formula & space group & method & remark & E$_f$ [eV/atom] \\
\hline
Ga3 La1 Ni1 & I4mm, No. 107 & DFT-PBEsol & - & -0.7 \\
Au8 Ni1 Pt1 & P4/m, No. 83 & WC & doubtful: it includes the strain energy of another functional's geometry & 0.0 \\
CoPtBr6 & R-3 & vdW-DF-cx & doubtful: it includes the strain energy of another functional's geometry & -0.5 \\
Pt1 Ti1 & P2$_1$/m, No. 11 & DFT-PBEsol & - & -1.0 \\
sulvanite Cu$_3$NbS$_4$ & P$\bar{4}$3m, No. 215 & DFT (LDA) & doubtful: it includes the strain energy of another functional's geometry & -0.7 \\
Ag2 V3 & I4/mmm, No. 139 & DFT-PBEsol & - & 0.1 \\
Co1 In5 La1 & P4/mmm, No. 123 & r2SCAN+rVV10 & - & -0.3 \\
Au4 Sn1 Zn3 & Im$\bar{3}$m, No. 229 & DFT-r2SCAN & - & -0.1 \\
Br3 Cl1 Cu2 K1 Tl1 & P1, No. 1 & DFT-PBEsol & - & -0.9 \\
Cu3 O1 S3 Sr1 & Pm, No. 6 & DFT-r2SCAN & - & -0.8 \\
As1 Rh1 Zr1 & F$\bar{4}$3m, No. 216 & RPA@r2SCAN & - & -1.1 \\
Hf1 S6 W2 & P$\bar{3}$1m, No. 162 & optPBE-vdW & - & -1.0 \\